First-principles data

We ran DFT (r2SCAN) on NiV11O18 (P1) and found that its bulk modulus is 227 GPa.